Calculated properties

formula, symmetry, system, functional, remark, result
HF-mediated hydrolytic cleavage of the silicon–hydrogen bond of SiH(SiH₃)₂-H (a molecular model of silicon) in water, -, "with 3 extra explicit water molecules and 1 M etchant, via an associative route", DLPNO-CCSD(T)/CBS//B3LYP-D4 plus ωB97M-V/SMD solvation, this method missed its lab check, "Gibbs energy of the reactant complex relative to the separated reactants (25 °C) 34.7 kJ/mol; Gibbs energy of the first transition state relative to the separated reactants (Si-O forms and H transfer, 25 °C) 149.9 kJ/mol; Gibbs energy of the intermediate relative to the separated reactants (adduct, 25 °C) 141.5 kJ/mol; Gibbs energy of the product complex relative to the separated reactants (25 °C) -12.8 kJ/mol"
5L-WS₂ in the AbA/BcB/AbA/BaB/AbA stacking configuration, -, "sites labeled bottom to top, uppercase for anions and lowercase for cations", rev-vdW-DF2 with spin-orbit coupling, not checked against measurements, mean electrostatic potential at layer 2's atoms minus layer 1's (from the bottom) -50.7 mV; mean electrostatic potential at layer 3's atoms minus layer 2's (from the bottom) 59.0 mV; mean electrostatic potential at layer 4's atoms minus layer 3's (from the bottom) -0.3 mV; mean electrostatic potential at layer 5's atoms minus layer 4's (from the bottom) -8.1 mV
HfBi2, Pnnm, "r2SCAN structure, axes c < a < b", r²SCAN + spin-orbit coupling, "without dispersion, so weakly bound layers or chains may lie too far apart", "product ρλ of resistivity and mean free path (constant mean free path, along a) 151 ×10⁻¹⁶ Ω m²; product ρλ of resistivity and mean free path (constant mean free path, along b) 70.1 ×10⁻¹⁶ Ω m²; product ρλ of resistivity and mean free path (constant mean free path, along c) 71.9 ×10⁻¹⁶ Ω m²; product ρλ of resistivity and mean free path (constant mean free path, from the conductivity's mean over directions) 86.3 ×10⁻¹⁶ Ω m²"
O vacancy with 2 added H atoms near the amorphous HfO₂/amorphous InGaZnO₄ interface, -, "in the amorphous InGaZnO₄, 2.4 Å away from interface 1", HISS, one site in one model; includes a wider rearrangement of the stack; not checked against measurements, binding energy (positive if bound) relative to 2 free H atoms (charge +1 before and after) 5.41 eV; binding energy (positive if bound) relative to 2 free H atoms (charge 0 before and after) 4.57 eV
H₂ interstitial in amorphous In-Zn oxide with a cation ratio of In:Zn = 1:3, -, averaged over void-adjacent sites, r²SCAN + transition-state theory, a learned potential made the glass; not checked against measurements, "log10 of the lowest-barrier hop's rate per second (charge 0, H2 moves to another place, at 100 °C) 0.4; log10 of the lowest-barrier hop's rate per second (charge 0, H2 moves to another place, at 250 °C) 3.9; log10 of the lowest-barrier hop's rate per second (charge 0, H2 moves to another place, at 400 °C) 5.9"
CH₄ on an amorphous SiO₂ film surface with [OH] = 4.1 nm⁻², -, "adsorbed as the whole molecule, 0.69 per square nanometre", rev-vdW-DF2//r²SCAN+rVV10, "the same calculation in r2SCAN+rVV10 missed its lab check; one small patch, and a learned potential made the glass; the surface is metastable, as it has a lower form", adsorption energy (negative if bound) -0.20 eV
"titanium- and carbon-doped cubic rocksalt AlN (4.17% of cation sites and 4.17% of anion sites, respectively)", -, "zero pressure, one Al₄₆Ti₂C₂N₄₆ SQS", PBEsol, not checked against measurements, lattice constant a 4.064 Å
gas-phase dissociation GaMe(OH)2 → GaMe(OH) + OH, -, -, CCSD(T)//ωB97X-D3(BJ), not checked against measurements, bond dissociation energy at 0 K 4.58 eV
InP, -, "indium-site lithium, -2 charge state, 1 × 10²⁰ defects per cm³, excluding phonon scattering by free carriers", r²SCAN + T-matrix and Boltzmann transport, this method missed its lab check on dopants that give free carriers; the defect's scattering is probably a little low; the change in the bonds probably reaches beyond the atoms calculated, reduction of the lattice thermal conductivity at 300 K 64 %; added thermal resistivity at 300 K 28 m K/kW
Ca-substituted m-phase HfO₂ (P21/c) with a Ca cation fraction of 6.25% and a compensating O-vacancy fraction of 3.12%, -, "epitaxially strained to the (111) plane of the polar phase at +2% biaxial strain, in its own lowest-energy orientation, single Hf₃₀Ca₂O₆₂ SQS", HSE06 on r²SCAN+rVV10 geometries, not checked against measurements, calculated band gap (counting any defect levels) 5.09 eV
low-density non-crystalline InGaZnO₄ (mass density 4.75 g/cm³), -, "O atom (neighbours Ga at 1.88 Å (which has 4 O), In at 2.03 Å (5 O), In at 2.11 Å (3 O); 3.15 Å from the defect) at an O vacancy (charge 0; the missing O was bonded to 1 In and 2 Ga; nearest metals In at 1.6 Å, Ga at 1.6 Å, Ga at 2.5 Å, Ga at 3.3 Å and Ga at 3.6 Å)", r²SCAN, not checked against measurements; a learned potential made the glass; includes a lasting rearrangement of the glass; with the core hole its sign may differ, initial-state O 1s binding-energy shift (relative to its element's mean in the defect-free film) -0.37 eV; initial-state O 1s binding-energy shift (relative to the same atom without the defect) -0.81 eV
bare W(110), -, "reaction [C3H7O]* + Hf(NMe2)4 → NMe2* + [C3H7O]Hf(NMe2)3 (Hf(NMe2)4 = tetrakis(dimethylamido)hafnium) at a full inhibitor layer of isopropanol (bound by iPrOH → C3H7O* + ½ H2; 4.0 per nm²), less one molecule per cell,, 1.48 nm² cell", optB88-vdW//r²SCAN+rVV10, "not checked against measurements; from a constrained structure, not a true saddle", transition-state energy (relative to the separated reactants) 0.60 eV; activation barrier (from the adsorbed state) 1.47 eV